Relaxed structures from a DFT study of the P vacancy at the In core of the 90° Shockley partial in InP (F-43m)

They can include metastable forms and reference structures, such as a clean host or a free molecule. Learned potentials proposed many of the starting structures, and made any amorphous part.

The defect in the dipole's cell (In288P287, net moment 1 μB), relaxed in r2SCAN:
575
Lattice="20.4103 -20.5032 0.021 22.9027 20.5032 -0.0398 0 0 16.707" pbc="T T T"
In 23.65 -16.664 0.026
P 23.524 -14.104 0.016
In 18.703 -13.241 0.01
In 25.911 -13.222 0.024
P 11.415 -10.681 0.012
P 25.879 -10.669 0.012
In 21.088 -9.827 0.008
In 28.279 -9.823 0.011
P 21.131 -7.265 0.003
P 28.301 -7.271 0.01
In 16.317 -6.392 0.001
In 23.542 -6.404 0.007
In 30.699 -6.427 0.028
P 30.774 -3.866 0.009
P 37.695 -3.922 0
P 16.445 -3.823 0.009
P 23.679 -3.842 0.001
In 18.895 -2.984 0.004
In 26.088 -2.963 -0.003
In 1.159 0.43 0.008
In 8.465 0.38 0.035
In 21.662 0.436 0.022
P 7.972 2.932 0.002
P 36.886 2.935 -0.005
P 22.029 2.98 0.007
P 14.861 3.131 0.012
In 17.309 3.879 0.014
In 24.46 3.858 -0.002
P 10.283 6.341 0.021
P 17.398 6.42 0.018
P 24.583 6.414 0.001
P 31.878 6.352 0.034
In 12.648 7.236 0.006
In 34.305 7.237 -0.011
In 19.802 7.267 0.007
In 27.01 7.262 0.002
P 12.648 9.777 0.005
P 19.825 9.819 0.009
P 27.051 9.826 -0.007
In 15.038 10.628 0.042
In 22.225 10.686 -0.005
In 29.473 10.686 0.001
P 22.181 13.244 -0.014
P 29.455 13.255 -0.025
In 17.39 14.035 0
In 24.586 14.101 -0.025
In 19.643 17.499 -0.03
P 3.594 -0.441 0.072
P 19.211 -0.432 0.074
In 14.799 0.637 0.052
In 10.349 3.764 0.058
In 31.867 3.77 0.104
P 15.005 13.175 0.089
In 33.177 -3.065 0.27
P 33.931 -0.611 0.88
P 36.01 -0.613 1.767
P 12.714 -3.769 1.878
In 12.654 -6.339 2.015
P 30.028 -0.494 2.002
In 25.343 0.44 2
In 40.878 0.447 2.047
In 23.235 17.512 2.047
P 22.883 20.061 2.049
P 17.641 -17.507 2.094
In 20.053 -16.651 2.1
P 19.921 -14.095 2.096
P 27.107 -14.095 2.094
In 15.029 -13.271 2.098
In 22.327 -13.245 2.101
P 15.032 -10.688 2.088
P 22.288 -10.687 2.093
P 29.454 -10.687 2.092
In 31.859 -9.888 2.098
In 10.206 -9.787 2.102
In 17.459 -9.828 2.093
In 24.688 -9.827 2.099
P 31.846 -7.354 2.097
P 17.511 -7.256 2.094
P 24.719 -7.272 2.092
P 10.218 -7.203 2.083
In 19.939 -6.409 2.092
In 27.119 -6.424 2.093
P 27.22 -3.867 2.08
P 5.22 -3.821 2.086
P 20.077 -3.847 2.096
In 36.519 -3.12 2.105
In 22.505 -2.979 2.086
In 29.617 -3.034 2.092
In 7.634 -2.93 2.097
In 15.179 -2.939 2.057
P 22.889 -0.434 2.071
In 4.883 0.43 2.115
P 4.441 2.97 2.086
P 18.419 2.968 2.106
P 25.683 2.986 2.069
In 35.548 3.71 2.084
In 20.841 3.838 2.091
In 28.149 3.815 2.073
In 6.817 3.854 2.075
P 35.508 6.312 2.067
P 13.804 6.403 2.109
P 20.974 6.397 2.095
P 28.23 6.384 2.082
In 16.207 7.235 2.116
In 30.668 7.227 2.126
In 9.078 7.276 2.056
In 23.383 7.27 2.088
P 16.23 9.785 2.124
P 23.426 9.831 2.084
P 30.695 9.809 2.089
In 18.622 10.656 2.099
In 25.839 10.691 2.079
P 18.582 13.21 2.096
P 25.811 13.255 2.066
In 20.97 14.086 2.076
In 28.228 14.12 2.061
P 20.847 16.642 2.058
In 34.227 -6.524 2.221
P 7.37 -0.374 2.217
In 17.972 0.431 2.159
P 11.409 2.759 2.193
P 33.032 2.877 2.241
In 13.703 3.855 2.181
P 15.419 -0.369 2.271
P 34.168 -3.99 2.391
In 11.348 0.035 2.607
In 32.351 0.4 2.633
In 11.429 -2.776 3.861
In 28.814 0.423 4.04
In 37.122 0.424 3.993
P 13.854 -7.183 4.134
P 26.419 -0.441 4.132
P 39.61 -0.432 4.075
In 1.194 0.434 4.149
In 39.299 3.837 4.136
P 29.484 13.29 4.148
P 24.455 16.655 4.139
In 19.652 17.533 4.137
P 21.258 -17.52 4.184
In 23.658 -16.664 4.19
P 16.282 -14.103 4.18
P 23.522 -14.11 4.188
In 25.916 -13.257 4.186
In 18.702 -13.249 4.182
P 11.417 -10.685 4.186
P 18.678 -10.686 4.175
P 25.861 -10.705 4.185
In 28.256 -9.872 4.183
In 13.828 -9.772 4.168
In 21.092 -9.834 4.181
P 21.137 -7.274 4.175
P 28.25 -7.331 4.183
In 30.662 -6.583 4.191
In 16.299 -6.355 4.167
In 23.544 -6.409 4.178
In 9.004 -6.295 4.173
P 30.639 -4.063 4.165
P 23.676 -3.852 4.17
P 37.713 -3.892 4.204
P 16.392 -3.783 4.167
P 8.979 -3.7 4.161
In 3.957 -2.987 4.173
In 18.863 -2.979 4.172
In 26.083 -2.989 4.165
P 3.619 -0.438 4.158
P 19.217 -0.431 4.202
In 21.684 0.435 4.156
P 29.346 2.944 4.183
P 14.919 3.019 4.222
P 22.041 2.98 4.167
P 36.863 2.97 4.155
P 7.954 3.065 4.194
In 24.473 3.847 4.156
In 17.307 3.865 4.211
In 10.312 3.979 4.165
P 31.874 6.348 4.237
P 17.4 6.414 4.204
P 24.595 6.41 4.167
P 10.269 6.506 4.156
In 34.307 7.228 4.161
In 12.661 7.315 4.186
In 19.799 7.265 4.185
In 27.02 7.268 4.166
P 12.646 9.847 4.184
P 19.827 9.817 4.183
P 27.065 9.837 4.163
In 15.056 10.632 4.218
In 22.225 10.686 4.173
In 29.487 10.71 4.169
P 22.181 13.242 4.164
In 17.398 14.059 4.189
In 24.584 14.099 4.154
In 8.612 0.573 4.32
In 31.851 3.765 4.325
P 15.03 13.167 4.263
In 14.121 0.571 4.435
In 32.929 -3.111 4.47
P 32.242 -0.63 5.11
In 11.337 0.676 5.734
P 30.162 -0.63 5.951
P 12.652 -3.581 6.091
P 36.14 -0.487 6.142
P 15.053 -10.653 6.249
P 17.52 -7.246 6.241
In 12.638 -6.213 6.189
P 20.084 -3.845 6.246
In 29.58 -3.123 6.24
P 7.18 -0.399 6.239
P 22.885 -0.433 6.235
In 40.865 0.436 6.158
In 25.309 0.455 6.238
In 28.117 3.849 6.243
P 25.809 13.249 6.241
In 28.224 14.109 6.236
P 20.853 16.666 6.23
In 23.243 17.531 6.227
P 22.908 20.082 6.197
P 17.623 -17.514 6.266
In 20.041 -16.663 6.27
P 19.914 -14.104 6.272
P 27.099 -14.07 6.29
In 22.322 -13.254 6.276
In 15.073 -13.225 6.268
P 22.283 -10.694 6.272
P 29.455 -10.668 6.28
In 31.857 -9.861 6.301
In 10.218 -9.769 6.272
In 17.478 -9.81 6.258
In 24.682 -9.835 6.271
P 24.708 -7.281 6.27
P 31.847 -7.324 6.304
P 10.229 -7.176 6.259
In 19.946 -6.404 6.258
In 27.109 -6.449 6.273
P 27.184 -3.896 6.267
P 5.215 -3.835 6.258
In 22.511 -2.978 6.255
In 36.51 -3.031 6.275
In 7.624 -2.929 6.251
In 15.184 -2.878 6.262
In 4.762 0.436 6.25
In 18.021 0.447 6.297
P 4.42 2.983 6.264
P 18.474 2.981 6.282
P 25.667 2.999 6.252
P 11.442 3.177 6.288
In 20.88 3.847 6.264
In 35.642 3.839 6.28
In 6.79 3.884 6.279
In 13.83 3.981 6.295
P 20.993 6.407 6.268
P 28.224 6.412 6.261
P 35.558 6.403 6.252
P 13.846 6.51 6.28
In 9.072 7.292 6.258
In 16.249 7.295 6.298
In 23.4 7.272 6.257
In 30.661 7.262 6.302
P 16.253 9.834 6.31
P 23.433 9.832 6.259
P 30.699 9.839 6.263
In 18.647 10.676 6.274
In 25.846 10.687 6.252
P 18.603 13.223 6.269
In 20.984 14.109 6.251
In 34.24 -6.511 6.367
P 15.55 -0.339 6.38
P 33.218 2.94 6.42
P 34.191 -3.972 6.472
In 33.833 0.453 6.811
P 10.656 -0.401 8.013
In 11.287 -2.888 8.194
In 29.099 0.432 8.184
In 37.372 0.401 8.187
In 13.831 -9.769 8.324
P 13.865 -7.182 8.263
In 16.314 -6.381 8.325
P 8.875 -3.802 8.346
P 16.447 -3.823 8.297
P 23.679 -3.838 8.348
In 18.899 -2.977 8.333
In 26.089 -2.962 8.348
P 19.318 -0.441 8.313
P 26.598 -0.431 8.257
P 39.775 -0.44 8.289
In 1.193 0.431 8.343
In 21.731 0.443 8.32
P 36.89 2.938 8.349
P 29.379 2.975 8.311
In 39.305 3.85 8.328
In 24.484 3.866 8.345
In 34.306 7.248 8.343
P 27.055 9.83 8.346
In 22.245 10.707 8.349
P 22.195 13.263 8.341
P 29.448 13.253 8.331
In 24.599 14.115 8.332
P 24.476 16.672 8.315
In 19.65 17.507 8.324
P 21.247 -17.521 8.361
In 23.641 -16.66 8.369
P 16.288 -14.091 8.36
P 23.525 -14.101 8.367
In 18.709 -13.24 8.362
In 25.907 -13.207 8.366
P 11.416 -10.666 8.366
P 18.677 -10.675 8.352
P 25.879 -10.657 8.364
In 21.093 -9.826 8.36
In 28.278 -9.81 8.367
P 21.133 -7.263 8.353
P 28.302 -7.259 8.367
In 8.958 -6.361 8.352
In 23.544 -6.401 8.358
In 30.702 -6.421 8.382
P 30.776 -3.86 8.364
P 37.701 -3.909 8.355
In 3.983 -2.972 8.357
P 3.643 -0.423 8.379
In 8.269 0.443 8.373
P 7.948 3.002 8.361
P 22.063 2.99 8.352
P 15.011 3.134 8.368
In 17.382 3.928 8.372
In 10.284 3.962 8.382
P 24.596 6.422 8.351
P 31.88 6.359 8.387
P 10.254 6.497 8.357
P 17.451 6.467 8.377
In 12.654 7.302 8.37
In 19.842 7.302 8.361
In 27.019 7.267 8.354
P 12.651 9.834 8.363
P 19.849 9.85 8.364
In 15.049 10.658 8.398
In 29.475 10.687 8.354
P 15.012 13.201 8.444
In 17.399 14.049 8.354
In 31.867 3.775 8.457
In 33.18 -3.063 8.625
In 14.56 0.616 8.57
P 33.931 -0.606 9.235
In 12.082 0.628 9.847
P 36.01 -0.608 10.118
P 12.751 -3.715 10.225
In 25.362 0.445 10.348
P 17.647 -17.505 10.447
P 27.09 -14.06 10.449
In 15.028 -13.26 10.442
P 15.028 -10.672 10.42
P 22.291 -10.684 10.449
In 17.459 -9.823 10.437
P 17.505 -7.253 10.427
P 24.717 -7.266 10.449
P 10.233 -7.18 10.436
In 19.934 -6.404 10.438
In 12.67 -6.298 10.351
P 27.215 -3.863 10.438
P 20.076 -3.84 10.433
In 22.506 -2.969 10.432
In 29.614 -3.031 10.448
In 15.27 -2.933 10.385
P 30.018 -0.49 10.358
P 22.914 -0.426 10.406
In 40.899 0.449 10.397
P 4.405 2.971 10.439
P 25.694 2.992 10.425
P 11.433 3.055 10.432
In 35.548 3.713 10.436
In 28.157 3.82 10.428
In 6.76 3.897 10.423
In 20.904 3.864 10.447
In 13.788 3.969 10.421
P 35.509 6.316 10.418
P 21.008 6.42 10.449
P 28.237 6.391 10.436
In 9.057 7.315 10.435
In 23.41 7.287 10.444
P 23.441 9.846 10.439
P 30.703 9.82 10.443
In 25.852 10.703 10.435
P 25.821 13.265 10.423
In 20.981 14.101 10.431
In 28.237 14.129 10.424
P 20.855 16.656 10.413
In 23.243 17.522 10.403
P 22.914 20.073 10.394
In 20.059 -16.65 10.455
P 19.926 -14.093 10.45
In 22.333 -13.244 10.457
P 29.448 -10.654 10.461
In 31.857 -9.869 10.464
In 10.213 -9.768 10.459
In 24.691 -9.824 10.457
P 31.846 -7.338 10.457
In 27.119 -6.423 10.455
P 5.243 -3.812 10.452
In 36.52 -3.116 10.46
In 7.667 -2.918 10.473
P 15.926 -0.451 10.458
In 4.849 0.431 10.481
In 18.285 0.438 10.451
P 18.511 2.992 10.451
P 13.846 6.499 10.461
In 30.674 7.236 10.48
In 16.25 7.288 10.46
P 16.251 9.829 10.479
In 18.643 10.682 10.453
P 18.594 13.232 10.451
In 34.229 -6.515 10.579
P 7.314 -0.372 10.586
P 33.031 2.879 10.594
P 34.169 -3.983 10.748
In 32.346 0.4 10.989
P 12.334 -0.431 12.204
In 37.123 0.425 12.346
In 11.643 -2.9 12.393
P 39.615 -0.429 12.42
In 28.806 0.424 12.402
P 21.254 -17.521 12.546
P 16.282 -14.099 12.525
P 23.521 -14.111 12.549
In 18.702 -13.243 12.534
P 11.418 -10.685 12.538
P 18.673 -10.679 12.527
P 25.86 -10.703 12.548
In 13.83 -9.775 12.509
In 21.089 -9.828 12.534
P 21.127 -7.265 12.529
P 28.249 -7.335 12.548
P 13.855 -7.189 12.475
In 16.305 -6.381 12.518
In 23.536 -6.403 12.534
In 9.033 -6.251 12.528
P 30.636 -4.062 12.522
P 16.424 -3.815 12.516
P 23.666 -3.843 12.526
P 9.076 -3.646 12.527
In 3.962 -2.986 12.532
In 18.889 -2.979 12.526
In 26.076 -2.983 12.522
P 3.626 -0.435 12.548
P 26.406 -0.433 12.5
In 1.2 0.433 12.518
In 14.712 0.419 12.493
In 21.786 0.439 12.536
P 29.345 2.945 12.541
P 14.928 2.982 12.486
P 22.068 2.991 12.538
P 36.865 2.972 12.507
P 7.888 3.077 12.523
In 17.313 3.848 12.521
In 39.302 3.84 12.486
In 24.493 3.858 12.52
In 10.255 3.955 12.517
P 17.409 6.402 12.544
P 24.608 6.42 12.527
P 10.259 6.491 12.512
In 34.307 7.228 12.513
In 12.65 7.311 12.541
In 19.806 7.263 12.533
In 27.031 7.279 12.522
P 12.643 9.845 12.544
P 19.831 9.816 12.536
P 27.077 9.849 12.519
In 22.227 10.687 12.527
In 29.501 10.728 12.523
P 22.183 13.244 12.519
P 29.512 13.31 12.504
In 17.397 14.06 12.545
In 24.586 14.101 12.51
P 24.458 16.658 12.494
In 19.651 17.535 12.491
In 23.653 -16.666 12.56
In 25.913 -13.254 12.558
In 28.257 -9.877 12.566
In 30.659 -6.582 12.554
P 37.712 -3.89 12.559
P 19.359 -0.446 12.577
P 31.874 6.349 12.591
In 15.052 10.633 12.573
P 15.029 13.168 12.62
In 8.417 0.565 12.747
In 31.85 3.765 12.679
In 32.926 -3.109 12.827
P 32.237 -0.629 13.466
In 10.914 0.58 14.041
P 30.157 -0.631 14.31
P 36.137 -0.49 14.493
In 40.857 0.436 14.512
In 13.775 3.893 14.538
P 17.62 -17.513 14.621
In 20.039 -16.662 14.631
P 19.91 -14.102 14.627
In 22.319 -13.253 14.635
In 15.074 -13.229 14.617
P 15.051 -10.659 14.596
P 22.277 -10.693 14.626
In 10.213 -9.782 14.627
In 17.475 -9.811 14.617
In 24.677 -9.836 14.632
P 24.702 -7.281 14.624
P 10.227 -7.194 14.614
P 17.515 -7.245 14.61
In 19.942 -6.402 14.62
In 27.103 -6.447 14.631
In 12.662 -6.324 14.591
P 27.179 -3.895 14.621
P 5.221 -3.846 14.608
P 20.081 -3.841 14.619
P 12.724 -3.742 14.574
In 29.575 -3.123 14.596
In 15.219 -2.995 14.629
In 22.509 -2.975 14.62
In 36.506 -3.034 14.629
In 7.636 -2.944 14.6
In 18.152 0.433 14.641
In 25.308 0.455 14.623
P 4.422 2.974 14.632
P 11.418 3.043 14.574
P 18.445 2.98 14.631
P 25.667 2.999 14.621
In 20.865 3.845 14.62
In 28.117 3.849 14.604
In 35.641 3.836 14.632
In 6.797 3.873 14.649
P 13.832 6.435 14.611
P 20.984 6.402 14.624
P 28.223 6.411 14.619
P 35.558 6.399 14.603
In 9.094 7.231 14.647
In 16.227 7.26 14.628
In 23.393 7.267 14.613
P 23.429 9.827 14.614
P 30.696 9.833 14.619
In 18.634 10.658 14.624
In 25.843 10.682 14.606
P 18.595 13.207 14.623
P 25.808 13.243 14.595
In 20.976 14.1 14.604
In 28.224 14.103 14.587
P 20.846 16.658 14.582
In 23.234 17.526 14.579
P 22.898 20.078 14.555
P 27.102 -14.083 14.658
P 29.462 -10.716 14.652
In 31.854 -9.876 14.664
P 31.845 -7.338 14.663
In 34.236 -6.518 14.724
P 7.123 -0.441 14.729
P 15.684 -0.448 14.677
P 22.882 -0.43 14.657
In 4.73 0.422 14.683
In 30.659 7.257 14.658
P 16.241 9.804 14.659
P 34.188 -3.978 14.826
P 33.218 2.938 14.773
In 33.83 0.451 15.165
In 29.1 0.43 16.542
In 37.366 0.397 16.54
In 11.307 -2.837 16.565
P 26.602 -0.434 16.629
P 39.767 -0.447 16.641
P 11.04 -0.286 16.552
P 21.25 -17.52 16.72
P 16.283 -14.093 16.714
P 18.672 -10.676 16.71
In 13.84 -9.814 16.694
P 13.884 -7.242 16.661
In 8.969 -6.354 16.703
P 8.897 -3.79 16.696
In 3.97 -2.984 16.699
P 29.38 2.972 16.668
In 39.3 3.848 16.682
P 24.463 16.658 16.664
